Computed values

Crystal, System, Functional, Remark, Result
clean Cu(111) surface, "inhibitor layer of (diethylamino)trimethylsilane (bound by SiMe3(NEt2) → SiC7H18N* + ½ H2), 1.48 nm² cell", optB88-vdW//r2SCAN+rVV10, r2SCAN+rVV10 missed its lab check on layers' densities and losses; the full layer is unfavourable at 200 °C and 100 Pa; this layer may not form, incremental reaction energy per molecule from 0.7 to 1.3 molecules per nm² -0.07 eV; incremental reaction energy per molecule from 1.3 to 2 molecules per nm² 0.20 eV
amorphous Al2O3 with 7.2 OH per nm², "inhibitor layer of pivalic acid (bound by tBuCOOH + OH* → C5H9O2* + H2O), 1.11 nm² cell", rev-vdW-DF2//r2SCAN+rVV10, r2SCAN+rVV10 missed its lab check on layers' densities and losses; one patch of a glass that a learned potential made; the slab has a lower form, incremental reaction energy per molecule from 0 to 0.9 molecules per nm² -0.84 eV; incremental reaction energy per molecule from 0.9 to 1.8 molecules per nm² -0.63 eV; incremental reaction energy per molecule from 1.8 to 2.7 molecules per nm² -0.38 eV; incremental reaction energy per molecule from 2.7 to 3.6 molecules per nm² -0.04 eV; incremental reaction energy per molecule from 3.6 to 4.5 molecules per nm² 2.33 eV
bare (001)-oriented monoclinic HfO2 surface, "ordered monolayer of the carboxylic acid C13H26O2 (R-COOH → RCOO* + H*, R = dodecyl, H* on a surface anion)", r2SCAN+rVV10 on rev-vdW-DF2 geometries, "not checked against measurements; a small difference, which magnifies errors; at one density or more, includes a rearrangement of the surface", "ΔE per added molecule (2.53 → 3.79 molecules/nm², ΔE < 0 favorable) -3.4 eV"
bare Mo(110) surface, "ordered monolayer of the phosphonic acid C2H7O3P (R-PO(OH)2 → RPO3H* + ½ H2, R = ethyl)", rev-vdW-DF2, "not checked against measurements; a small difference, which magnifies errors", "ΔE per added molecule (3.58 → 4.09 molecules/nm², ΔE < 0 favorable) -3.2 eV; ΔE per added molecule (4.09 → 4.77 molecules/nm², ΔE < 0 favorable) -3.6 eV"
bare W(110), "ordered monolayer of the carboxylic acid C19H38O2 (R-COOH → RCOO* + ½ H2, R = octadecyl)", BEEF-vdW on rev-vdW-DF2 geometries, "not checked against measurements; a small difference, which magnifies errors; at one density or more, a carboxylate has bent over, and binds through its carbon too", "ΔE per added molecule (3.54 → 4.04 molecules/nm², ΔE < 0 favorable) -2.3 eV"
methylated a-SiO2 (SiOCH model) with 2.8 Si-CH3 and 1.4 OH per nm², "inhibitor layer of phenylphosphonic acid (bound by PhPO3H2 + OH* → PC6H6O3* + H2O), 1.45 nm² cell", rev-vdW-DF2//r2SCAN+rVV10, r2SCAN+rVV10 missed its lab check on layers' densities and losses; another form might fill its gaps; one patch of a glass that a learned potential made; the slab may have a lower form; this layer may not form, incremental reaction energy per molecule from 0 to 0.7 molecules per nm² -0.53 eV; incremental reaction energy per molecule from 0.7 to 1.4 molecules per nm² 0.45 eV